DFT results

Q: What does HSE06 hybrid DFT give for an added Al atom (bonded to 3 C at 1.91 to 1.92 Å; 3.5 Å into the 4H-SiC from the interface at the Si face (0001) of 4H-SiC) at Al on Si's site with added H (charge 0; 1.5 Å into the 4H-SiC from the interface at the Si face (0001) of 4H-SiC) in a stack of nitrided SiO2 on the polar faces of 4H-SiC (remark: one small model of the interface)?
A: The intrinsic-atomic-orbital (IAO) charge of Al (ground state) is 0.89 e.

Task: estimate the HSE06 hybrid DFT result for an Al atom (bonded to 4 O at 1.73 to 1.78 Å; 2.2 Å from the defect's centre; 2.9 Å into the amorphous Al2O3 from the interface) at an O vacancy (charge +2; 1.0 Å into the amorphous Al2O3 from the interface) in a stack of amorphous Al2O3 on β-Ga2O3(-201) (remark: one small model of the interface; the glass has partly ordered).
Answer: intrinsic-atomic-orbital (IAO) charge of Al (ground state) 1.38 e

Q: What does HSE06 hybrid DFT give for an Al atom (bonded to 5 O at 1.76 to 2.04 Å; 2.2 Å from the defect's centre; 2.5 Å into the amorphous Al2O3 from the interface) at an O vacancy (charge +2; 1.9 Å into the amorphous Al2O3 from the interface) in a stack of a-Al2O3 on a-InGa3Zn2O8 (remark: one small model of the interface)?
A: The intrinsic-atomic-orbital (IAO) charge of Al (ground state) is 1.32 e.